Calculated properties

When an added Al atom (bonded to 1 O at 1.86 Å and 4 N at 1.99 to 2.15 Å; 0.3 Å outside the electrode's outer plane) at Al on Ti's site (0.3 Å outside the electrode's outer plane) in a stack of TiN(001)/amorphous HfO$_2$/TiN(001) is calculated with PBEsol ΔSCF on r2SCAN geometries (remark: atoms' shifts narrowly missed their lab check; one small model of the interface; the stack has a lower, rebuilt form; the oxide's binding energies are probably too high), the Al 2p CEBE (zero at E$_F$, scale calibrated to one measured line) is 74.75 eV.
We ran DFT (r2SCAN) on N on C's site next to a vacancy of C in 4H-SiC (space group P63mc) (4H polytype, charge -1, Cs symmetry, atom: the defect's N, with 3 Si as neighbours) and found that its highest single-atom vibrational wavenumber with all other atoms frozen is 718 cm-1, its Einstein wavenumber along the intermediate principal axis (all other atoms fixed) is 711 cm-1 and its Einstein wavenumber along the softest principal axis (all other atoms fixed) is 454 cm-1.